[hybrid DFT (HSE06)] monoclinic hafnium oxide [P2₁/c], C_{O}–Y_{Hf} complex, charge +2, spin 1/2, on the O site with 3 Hf at a mean 2.08 Å, about C1 symmetry, nucleus: O with 1 C at 1.37 Å, 1 Hf at 2.12 Å and 1 Y at 2.29 Å, 1.37 Å from the atom with the most spin: ¹⁷O principal hyperfine coupling constant (smallest in magnitude) = 6.37 MHz, ¹⁷O HFC principal value A_ii (second largest in magnitude) = 8.11 MHz, oxygen-17 hyperfine interaction tensor eigenvalue farthest from zero = -56.7 MHz, A_iso^core(¹⁷O) = 16.5 MHz
[hybrid DFT (HSE06)] cubic yttrium oxide, Co_{Y}, charge -2, spin 1, on the Y site with 6 O at a mean 2.28 Å, about C1 symmetry, nucleus: O with 3 Y at 2.16 to 2.23 Å, 2.86 Å from the atom with the most spin: ¹⁷O principal hyperfine coupling constant (smallest in magnitude) = -2.04 MHz, ¹⁷O HFC principal value A_ii (second largest in magnitude) = -2.15 MHz, oxygen-17 hyperfine interaction tensor eigenvalue farthest from zero = -6.82 MHz, A_iso^core(¹⁷O) = 0.95 MHz
[hybrid DFT (HSE06)] m-zirconia, Ga_{Zr}–N_{O} complex, charge +3, spin 1/2, on the O site with 3 Zr at a mean 2.09 Å, about C1 symmetry, nucleus: O with 1 N at 1.35 Å and 2 Zr at 2.19 to 2.31 Å, 1.35 Å from the atom with the most spin: ¹⁷O principal hyperfine coupling constant (smallest in magnitude) = 9.17 MHz, ¹⁷O HFC principal value A_ii (second largest in magnitude) = 11.6 MHz, oxygen-17 hyperfine interaction tensor eigenvalue farthest from zero = -55.9 MHz, A_iso^core(¹⁷O) = 15.7 MHz
[hybrid DFT (HSE06)] quartz-type germanium dioxide, N_{O}–N_{O} complex, charge -1, spin 1/2, about C1 symmetry, nucleus: O with 2 Ge at 1.73 to 1.77 Å, 2.91 Å from the atom with the most spin (remark: this charge is never the stable one): ¹⁷O principal hyperfine coupling constant (smallest in magnitude) = -2.20 MHz, ¹⁷O HFC principal value A_ii (second largest in magnitude) = -2.30 MHz, oxygen-17 hyperfine interaction tensor eigenvalue farthest from zero = -10.7 MHz, A_iso^core(¹⁷O) = 2.04 MHz
[hybrid DFT (HSE06)] HfZrO4 [Pc], C on O's site next to Y on Zr's site, polar orthorhombic phase, Hf and Zr in alternate (001) planes, charge +2, spin 1/2, on the O site with 2 Hf and 2 Zr at a mean 2.19 Å, about C1 symmetry, nucleus: O with 1 C at 1.38 Å, 2 Zr at 2.16 to 2.50 Å and 1 Hf at 2.30 Å, 1.38 Å from the atom with the most spin: ¹⁷O principal hyperfine coupling constant (smallest in magnitude) = 5.35 MHz, ¹⁷O HFC principal value A_ii (second largest in magnitude) = 6.80 MHz, oxygen-17 hyperfine interaction tensor eigenvalue farthest from zero = -42.2 MHz, A_iso^core(¹⁷O) = 11.6 MHz
[hybrid DFT (HSE06)] α-alumina [R3̄c], Pd_{Al}, charge -2, spin 1/2, about C1 symmetry, nucleus: O with 3 Al at 1.77 to 1.86 Å and 1 Pd at 2.10 Å, 2.1 Å from the atom with the most spin: ¹⁷O principal hyperfine coupling constant (smallest in magnitude) = -10.9 MHz, ¹⁷O HFC principal value A_ii (second largest in magnitude) = -11.5 MHz, oxygen-17 hyperfine interaction tensor eigenvalue farthest from zero = -28.6 MHz, A_iso^core(¹⁷O) = 3.89 MHz
[hybrid DFT (HSE06)] monoclinic gallium oxide, Fe_{Ga}–Li_{Ga} complex, charge +1, spin 3, on the Ga site with 4 O at a mean 1.84 Å and the Ga site with 6 O at a mean 2.00 Å, about C1 symmetry, nucleus: O with 1 Fe at 1.71 Å, 1 Li at 1.96 Å and 1 Ga at 2.04 Å, 1.71 Å from the atom with the most spin: ¹⁷O principal hyperfine coupling constant (smallest in magnitude) = -9.61 MHz, ¹⁷O HFC principal value A_ii (second largest in magnitude) = 9.74 MHz, oxygen-17 hyperfine interaction tensor eigenvalue farthest from zero = -15.9 MHz, A_iso^core(¹⁷O) = 2.44 MHz
[hybrid DFT (HSE06)] tetragonal SrTiO3 [I4/mcm], vanadium (V, which isn't a vacancy) on Ti's site, charge 0, spin 1/2, about C1 symmetry, nucleus: O with 1 Ti at 1.89 Å, 1 V at 1.99 Å and 2 Sr at 2.68 to 2.74 Å, 1.99 Å from the atom with the most spin, mean of 2 alike (remark: some of the distortion may be the host's own): ¹⁷O principal hyperfine coupling constant (smallest in magnitude) = -3.00 MHz, ¹⁷O HFC principal value A_ii (second largest in magnitude) = 5.27 MHz, oxygen-17 hyperfine interaction tensor eigenvalue farthest from zero = 6.36 MHz, A_iso^core(¹⁷O) = 0.83 MHz
[hybrid DFT (HSE06)] rutile TiO2 [P42/mnm], Hg on Ti's site, charge -1, spin 1/2, about Ci symmetry, nucleus: O with 2 Ti at 1.93 to 1.94 Å and 1 Hg at 2.13 Å, 2.13 Å from the atom with the most spin, mean of 2 alike (remark: this charge is never the stable one): ¹⁷O principal hyperfine coupling constant (smallest in magnitude) = -6.16 MHz, ¹⁷O HFC principal value A_ii (second largest in magnitude) = -7.70 MHz, oxygen-17 hyperfine interaction tensor eigenvalue farthest from zero = -117 MHz, A_iso^core(¹⁷O) = 32.1 MHz